Simulation summary

gas-phase silylation Si(CH3)3(N(CH3)2) + SiH4 → CH3N(CH3)Si(CH3)2SiH3 + CH4 by CCSD(T)//ωB97X-D3(BJ) (remark: not checked against measurements) => Δ‡H at 298 K (singlet PES, referenced to separated reactants) 311.0 kJ/mol
the gas-phase dissociative ionization e⁻ + CoBr(CO) → CoBr⁺ + CO + 2 e⁻ by B2GP-PLYP-D3(BJ)//ωB97X-D3(BJ) (remark: not checked against measurements) => Eth (thermochemical, 0 K) 10.77 eV
yttrium-doped wurtzite Al0.67Sc0.33N (8.33% of cation sites), unstressed single-domain crystal, disorder represented by a single Al28Sc16Y4N48 quasirandom cell by PBEsol (remark: the same calculation in r2SCAN+rVV10 missed its lab check) => piezoelectric modulus d33 37.2 pm/V, piezoelectric modulus d31 -13.7 pm/V, piezoelectric modulus d15 -3.0 pm/V, d33,f (clamped film, along c) 16.28 pm/V
Si(100)-p(2×2) (bare surface, buckled dimers), reaction Si3H8 → SiH(SiH3)2* + H*, 1.18 nm² periodic slab model by r²SCAN+rVV10 => length of the new Si-Si bond in the product 2.35 Å, product-state length of the newly formed H–Si bond 1.50 Å
F/W(110) with 3.5 F atoms nm⁻² adsorbed on the originally clean surface, in-plane supercell area: 0.85 nm2 by RPBE//r²SCAN+rVV10 (remark: r2SCAN+rVV10 missed its lab check on level shifts) => work function (WF) 4.82 eV, modification-induced work function change, ΔΦ 0.17 eV
free pair of neutral rubidium and palladium atoms, lowest-lying state found, unrestricted orbitals by scalar-relativistic PBE0 (remark: unlike r2SCAN's) => net number of unpaired electrons at 0.4 Å 3
gallium nitride, Li(Ga) by r2SCAN (remark: this charge state isn't settled) => QTAIM charge of the Li atom with the defect in the 0 charge state 0.88 e
free-standing α-Al2O3 in the corundum structure (R-3c, (10-10) slab, thickness = 12 cation layers), Miller indices refer to a 4.8 × 4.8 × 13.0 Å cell, 2 O per 62 Å² cell on each surface replaced by 2 F each by r²SCAN+rVV10 (remark: not checked against measurements) => surface energy per unit area (mean of both faces, relative to the crystal and free HF and H2O at 0 K) 1.22 J m-2, energy relative to the bulk α (corundum, R-3c) phase and free HF and H2O at 0 K 195.1 meV per cation, surface reaction energy for HF on the bare film, per O swapped for 2 F with H2O eliminated (negative if downhill) -2.769 eV, vacuum-level difference ΔE_vac between the two sides (absolute value) 0.72 eV
clean TiO2 anatase (101), ordered monolayer of the alcohol C12H26O (R-OH → RO* + H*, R = dodecyl, H* on a surface anion), molecular coverage 3.45 nm⁻², 2 per periodic cell by rev-vdW-DF2 (remark: protons moved, so the layer isn't quite the equation's product) => N_gauche in the tails 0 per cell, ⟨N_bonds⟩ (molecule–surface) 1 per molecule, mean bond length between adsorbate O and surface Ti 2.24 Å
the gas-phase dissociative electron attachment e⁻ + SiMe3(iPr) → SiMe2(iPr) + CH3⁻ by r²SCAN-D4//ωB97X-D3(BJ) (remark: not checked against measurements) => Eth (thermochemical, 0 K) 3.75 eV
the gas-phase reaction AlMe2(OiPr) + HF → AlMe2F + iPrOH by transition-state theory on CCSD(T)//PBE0-D3(BJ) (remark: not checked against measurements; the reactants first form a complex; the barrier from the reactants' complex may be much higher) => log10(k′/s⁻¹), with k′ the pseudo-first-order rate constant at 100 Pa co-reactant and 200 °C 6.5, log10(k′/s⁻¹), with k′ the pseudo-first-order rate constant at 100 Pa co-reactant and 300 °C 5.9, log10(k′/s⁻¹), with k′ the pseudo-first-order rate constant at 100 Pa co-reactant and 400 °C 5.4
α-AlF3(01-12) at its fivefold site, reaction Al* + 3 F* + 3 SiH4(g) → Al vacancy + AlH3(g) + 3 SiH3F(g) at a top Al atom (originally bonded to 5 F), 1.92 nm² cell by RPBE//r²SCAN+rVV10 (remark: r2SCAN+rVV10 missed its lab check on which materials etch) => energy of the overall reaction per atom removed 5.12 eV
FSG (SiOF) with 7 at.% F (modeled as Si36F8O68), reaction Si-F + HCl → Si-Cl + HF of one molecule with one Si-F bond, at one 1.57 Å bond picked as typical, with the attacked Si bonded to 1 F and 3 O, and the leaving F to 1 Si, with the molecule beside it, before it reacts by r²SCAN+rVV10 (remark: the glass is a bond-switching model) => Si···F separation of the attacked centre and the leaving atom 1.58 Å, distance between the attacked Si and the Cl of the molecule 5.04 Å, d(Cl_molecule–H_transferred) 1.28 Å, distance between the leaving F and the transferred H 2.33 Å
monoclinic hafnium oxide [P21/c], (C(O)–F(O)) defect complex, charge -1, on the O site with 4 Hf at 2.14 to 2.25 Å and the O site with 3 Hf at 2.04 to 2.14 Å, atom: F with 3 Hf at 2.08 to 2.34 Å, 3 O at 2.54 to 2.68 Å and 1 C at 2.60 Å, part of the defect by HSE06 ΔSCF on r²SCAN geometries (remark: such values missed their lab check, which had only other elements) => F 1s core-level binding energy shift relative to substitutional F on the O site in charge state +1 -0.99 eV
a shorted capacitor of wurtzite Al0.86Sc0.14N (0001) between Cu(111) electrodes, 8 cation planes thick, ordered alloy with zigzag chains of the rarer cation, fcc Cu strained to fit the film, abrupt single-domain model by r²SCAN+rVV10 (remark: not checked against measurements) => lower principal misfit strain in the electrode fitted to the film (+ tensile, − compressive) -4.2 %, major principal strain imposed on the electrode to fit the film (positive in tension) -4.0 %
clean InP(001)-(2×4) with surface heterodimers, reaction GaCl(g) → GaCl* (adsorption of a growth species), 2.77 nm² simulation cell by ωB97M-V//r²SCAN+rVV10 (remark: not checked against measurements; a bond of the slab itself opens) => adsorption energy Ead (more negative means stronger binding) -1.17 eV